| Formula | Symmetry | Case | Theory | Mean interatomic distance between barium and its 12 nearest neighbouring atoms [Å] |
|---|---|---|---|---|
| ordered Ba₀.₅Ca₀.₅CuAs₀.₅Sb₀.₅ | Pmma | superlattice with a 1 + 1 repeat | r2SCAN meta-GGA | 3.434 |